DFT results

r²SCAN+U predicts that BaNi3V2O8(OH)2 [R-3m, no. 166] has a largest sphere-integrated spin magnetic moment of 1.67 μB.